DFT results

Formula & System & Theory & Remark & Result \\
\hline
the gas-phase reaction TaCl5(NMe3) → TaCl5 + NMe3 & - & ωB97M-V//PBE0-D3(BJ) & not checked against measurements & bond-breaking enthalpy at 298 K 102.8 kJ mol⁻¹; reaction free energy at 298 K and 1 bar 53 kJ mol⁻¹; reaction free energy at 500 K and 1 bar 19 kJ mol⁻¹; reaction free energy at 700 K and 1 bar -14 kJ mol⁻¹ \\
the gas-phase reaction Ir(iPr-amd)(C2H4)2 → Ir(C2H4)2 + iPr-amd & iPr-amd: N,N'-diisopropylacetamidinato & PBE0-D3(BJ) & not checked against measurements & bond-breaking enthalpy at 298 K 326.2 kJ mol⁻¹; entropy of reaction, ΔS_rxn (T = 298 K, P = 1 bar) 221 J/(mol K) \\
gas-phase reaction Zr(CF3)(NMe2)3 → Zr(NMe2)3 + CF3 & - & ωB97M(2)//PBE0-D3(BJ) & not checked against measurements & bond-breaking enthalpy at 298 K 342.7 kJ mol⁻¹ \\
gas-phase reaction GaMe(OMe)2 → GaMe(OMe) + OMe & - & CCSD(T)//PBE0-D3(BJ) & not checked against measurements & bond-breaking enthalpy at 298 K 388.8 kJ mol⁻¹ \\